Computed values

formula & space group & functional & result \\
\hline
NH4Ni(HCO2)Cl2 & C2/c & r²SCAN+U+rVV10 & mean on-site interatomic force constant (IFC) for N 1019 N/m; mean on-site interatomic force constant (IFC) for H 248 N/m; mean on-site interatomic force constant (IFC) for Ni 152 N/m; mean on-site interatomic force constant (IFC) for C 925 N/m; mean on-site interatomic force constant (IFC) for O 435 N/m; mean on-site interatomic force constant (IFC) for Cl 74 N/m \\
Cl3 La2 N1 & Ibam & r2SCAN meta-GGA & energy above the convex hull 0.0 meV per atom; cohesion energy 5.31 eV/atom; D_calc 4.46 g/cm^3 \\